Computed values

crystal  space group  functional  remark  top zone-centre optical mode [cm^-1]
Hg6S2SeTe3  P3m1  PET-OMat-S (machine-learned potential)  without LO-TO splitting  235